With SevenNet-0 (machine-learned potential), we obtain for rhombohedral Ag2 Ca2 Ga7 La1 (space group R-3m, No. 166) (remark: without LO-TO splitting) a highest optical phonon frequency at Γ of 182 cm-1. Calculations on Sc2PtAgAl4 (space group Amm2) with SevenNet-0 (machine-learned potential) (remark: without LO-TO splitting) yield a highest optical phonon frequency at Γ of 362 cm-1. With DFT-r2SCAN, we obtain for hexagonal Ga2 Gd1 La1 Ni4 (space group P-6m2, No. 187) (remark: without LO-TO splitting) a highest optical phonon frequency at Γ of 250 cm-1. With DFT-PBEsol, we obtain for scheelite-type potassium pertechnetate (space group I4_1/a, No. 88) (-1.6% biaxial strain in the (001) plane) (remark: without LO-TO splitting) a highest optical phonon frequency at Γ of 924 cm-1.